K4CaZn3F12 in Im-3m; r2SCAN shifted to the HSE06 gap; onset of direct absorption at 10 per μm 8.74 eV; direct absorption at 589 nm 0.00 per μm; efficiency of an ideal solar cell 0.5 μm thick by direct absorption 0.0 %
elpasolite Cs$_{2}$NaTbCl$_{6}$; r2SCAN+rVV10 shifted to the HSE06 gap; onset of direct absorption at 10 per μm 6.87 eV; direct absorption at 589 nm 0.00 per μm; efficiency of an ideal solar cell 0.5 μm thick by direct absorption 0.0 %
Fr2KSbBr6 in Fm-3m; r2SCAN+rVV10 shifted to the HSE06 gap; onset of direct absorption at 10 per μm 3.78 eV; direct absorption at 589 nm 0.00 per μm; efficiency of an ideal solar cell 0.5 μm thick by direct absorption 0.9 %
Cs$_{2}$TlCeF$_{6}$ in #225; r2SCAN+U shifted to the HSE06 gap; onset of direct absorption at 10 per μm 6.81 eV; direct absorption at 589 nm 0.00 per μm; efficiency of an ideal solar cell 0.5 μm thick by direct absorption 0.0 %
Cs$_{2}$LiBiF$_{6}$ in #225; r2SCAN shifted to the HSE06 gap; onset of direct absorption at 10 per μm 6.84 eV; direct absorption at 589 nm 0.00 per μm; efficiency of an ideal solar cell 0.5 μm thick by direct absorption 0.0 %
gallosilicate bromide sodalite (Na$_{4}$Ga$_{3}$Si$_{3}$O$_{12}$Br); r2SCAN shifted to the HSE06 gap; onset of direct absorption at 10 per μm 6.86 eV; direct absorption at 589 nm 0.00 per μm; efficiency of an ideal solar cell 0.5 μm thick by direct absorption 0.0 %
KBaRhH$_{6}$ in #216; r2SCAN shifted to the HSE06 gap; onset of direct absorption at 10 per μm 4.84 eV; direct absorption at 589 nm 0.00 per μm; efficiency of an ideal solar cell 0.5 μm thick by direct absorption 0.0 %
cubic lead hafnate; r2SCAN shifted to the HSE06 gap + SOC; onset of direct absorption at 10 per μm 3.70 eV; direct absorption at 589 nm 0.00 per μm; efficiency of an ideal solar cell 0.5 μm thick by direct absorption 3.3 %
Cs$_{2}$CaCdCl$_{6}$ in #225; r2SCAN+rVV10 shifted to the HSE06 gap; onset of direct absorption at 10 per μm 6.41 eV; direct absorption at 589 nm 0.00 per μm; efficiency of an ideal solar cell 0.5 μm thick by direct absorption 0.0 %
Ba2PdHfO6 in Fm-3m; r2SCAN shifted to the HSE06 gap; onset of direct absorption at 10 per μm 3.39 eV; direct absorption at 589 nm 0.00 per μm; efficiency of an ideal solar cell 0.5 μm thick by direct absorption 4.8 %
double perovskite Sr2AlTaO6 in Fm-3m; r2SCAN shifted to the HSE06 gap; onset of direct absorption at 10 per μm 5.94 eV; direct absorption at 589 nm 0.00 per μm; efficiency of an ideal solar cell 0.5 μm thick by direct absorption 0.0 %
LiCu$_{3}$HfS$_{4}$ in #215; r2SCAN shifted to the HSE06 gap; onset of direct absorption at 10 per μm 3.98 eV; direct absorption at 589 nm 0.00 per μm; efficiency of an ideal solar cell 0.5 μm thick by direct absorption 2.3 %